## Ta$_{4}$NbVC$_{3}$ (P3m1, #156)
DFT-HSE06 results
calculated VBM–CBM gap: 0.00 eV

## IrPTe (P2$_{1}$3, #198)
DFT-PBEsol results
calculated VBM–CBM gap: 0.73 eV